Zn2Pb3Se5 [R3m, No. 160] / rVV10 / E_f -0.54 eV atom⁻¹
Li2MgSnSe4 [P2/m] / vdW-DF2 / E_f -1.00 eV atom⁻¹